First-principles data

| Formula | System | Functional | Remark | Length of the C–H bond [Å] | r(C-C) [Å] | Length of the C–Hf bond [Å] | Height z (z = 0 at the top heavy atom of the adsorbate-free surface) [Å] |
|---|---|---|---|---|---|---|---|
| α-cristobalite SiO2(101) with 4.9 Q³ silanols/nm² | C atom (in C11H13Hf; bonded to H, 2 C and Hf; one of 10 alike) of the adsorbed product of the step O-H* + HfCp2Me2 → O-Hf(C5H5)2Me* + CH4, coverage 0.61 per nm² | r²SCAN+rVV10 | the product may have lower forms | 1.08 | 1.41 | 2.52 | 1.7 |